First-principles data

## cinnabar HgTe (space group P3121)
r²SCAN with spin-orbit coupling results
share of the conduction edge's spins on one axis in r2SCAN: 89 %
valley splitting of the valence edge in r2SCAN: 0.000 meV

## Hg4I7Br (space group Pmm2)
r²SCAN with spin-orbit coupling results
share of the conduction edge's spins on one axis in r2SCAN: 61 %
valley splitting of the valence edge in r2SCAN: 0.000 meV